Calculated properties

hexagonal CsNiF3 (P63/mmc) by spin-polarised G0W0 from HSE06 (with PBE+U's spin-orbit coupling added) => conduction band edge spin splitting (HSE06+G0W0 with SOC) 0.15 eV, Eg (HSE06+G0W0+SOC) 8.20 eV, HSE06+G0W0+SOC energy of the lowest empty d level relative to the conduction band minimum 0.67 eV
CrO(OH) (R3m) by spin-polarised G0W0 from HSE06 (with PBE+U's spin-orbit coupling added) => conduction band edge spin splitting (HSE06+G0W0 with SOC) 0.00 eV, Eg (HSE06+G0W0+SOC) 5.64 eV, HSE06+G0W0+SOC energy of the lowest empty d level relative to the conduction band minimum 0.00 eV